DFT-r2SCAN run on TaMoIr6 (P-6m2) finished: mean net atomic charge of Ta from Bader analysis = 1.77 e, mean net atomic charge of Mo from Bader analysis = 1.22 e, mean net atomic charge of Ir from Bader analysis = -0.50 e
r2SCAN+rVV10 run on rhombohedral Zr₄SnSe₈ (R-3m) finished: nearest-neighbour bond length d(Zr–Se) = 2.69 angstrom, nearest-neighbour bond length d(Sn–Se) = 2.88 angstrom
DFT-r2SCAN run on monoclinic Ca₃Zr₂SnN₆ (C2/m) finished: mean net atomic charge of Ca from Bader analysis = 1.45 e, mean net atomic charge of Zr from Bader analysis = 2.35 e, mean net atomic charge of Sn from Bader analysis = 1.97 e, mean net atomic charge of N from Bader analysis = -1.84 e
r2SCAN+rVV10 shifted to the HSE06 gap run on monoclinic Sn₃Te₂I₂ (C2/m) finished: calculated absorption onset relative to the band gap = 0.08 eV, photon energy hν at the 10 per micron onset of direct absorption = 1.45 eV, α_dir(589 nm) = 67 per μm, ideal solar cell efficiency η (thickness L = 0.5 μm, direct absorption) = 29.2 %
DFT-r2SCAN run on orthorhombic NbRhSi (Pnma) finished: ħω_p = 1.75 eV, √⟨v_F²⟩ = 3.02 ×10⁵ m/s, λ × ρ0 = 50.7 ×10⁻¹⁶ Ω m², smallest principal plasma frequency = 1.64 eV, ħω_p (max) = 1.95 eV, ρ0λ along the best axis = 41.4 ×10⁻¹⁶ Ω m²
r2SCAN + spin-orbit coupling run on triclinic C₆H₁₈B₁₀O₂ (P-1) finished: SOC-corrected r2SCAN band gap = 5.45 eV
r2SCAN+U run on cubic Cs₂SrCoF₆ (Fm-3m) finished: volume = 17.9 A^3/atom
r2SCAN+rVV10 run on monoclinic C₂H₃KN₄O₄ (P2₁/c) finished: m*_DOS (electrons) = 12 mₑ, electron effective density of states (Nc) at 300 K = 1e+21 cm^-3, gap to the next-higher conduction band = 0.00 eV, mh = 6.6 mₑ, effective hole mass for density of states calculations = 8.2 mₑ, effective density of states in the valence band at 300 K = 5.9e+20 cm^-3
DFT-r2SCAN run on monoclinic NbCo₂B (P2₁/c) finished: elastic tensor component C46 = -14.6 GPa
DFT-r2SCAN run on orthorhombic YAg₂F₆ (Immm) finished: interband imaginary permittivity ε″ at 0.5 eV = 1.1, interband imaginary permittivity ε″ at 0.75 eV = 0.76, interband imaginary permittivity ε″ at 1 eV = 0.38, interband imaginary permittivity ε″ at 1.25 eV = 0.28, interband imaginary permittivity ε″ at 1.5 eV = 0.28, interband imaginary permittivity ε″ at 2 eV = 0.06
r2SCAN+rVV10 run on rhombohedral CrSnV₃Te₈ (R3m) finished: magnitude of ms(Cr) with SOC = 3.19 μB, magnitude of ms(V) with SOC = 2.01 μB, magnitude of ms(Te) with SOC = 0.13 μB, net spin moment with SOC = 8.85 μB per formula unit
DFT-r2SCAN run on tetragonal La₂NiPt₃Al₄ (P-4m2) finished: unscreened free-carrier plasma energy ħω_p = 4.23 eV, minimum unscreened ħω_p over polarizations = 2.67 eV, lowest plasmon energy ħω_pl = 13.90 eV, localised surface plasmon Q factor (−ε1/ε2) for 633 nm light = 0.33, solar absorptance at zero transmittance = 38 %, visible light transmission (VLT) through a 10 nm film = 33 %
DFT-r2SCAN run on tetragonal YZrSn (P4/nmm) finished: density of states at the Fermi level = 0.62 per eV per atom
r2SCAN+rVV10 run on monoclinic CH₈CuN₂O₅P₂ (C2/c) finished: bulk modulus K = 23 GPa
r2SCAN shifted to the HSE06 gap run on rhombohedral ZnAlAsS (R3m) finished: calculated absorption onset relative to the band gap = 0.58 eV, photon energy hν at the 10 per micron onset of direct absorption = 4.01 eV, α_dir(589 nm) = 0.00 per μm, ideal solar cell efficiency η (thickness L = 0.5 μm, direct absorption) = 8.4 %
DFT-r2SCAN run on trigonal Zr₈O₂N (P-3m1) finished: real part of the dielectric function at 633 nm = 0.69, imaginary part of the dielectric constant at a wavelength of 633 nm = 21